compound & space group & method & remark & energy of mixing from LaAlO3 and YAlO3 in the Pm-3m structure [meV/atom] \\
\hline
Al4YLa3O12 & Im-3m & LDA & doubtful: it includes the strain energy of another functional's geometry & 3.208 \\
Al2YLaO6 & P4/mmm & PBE & - & 4.311 \\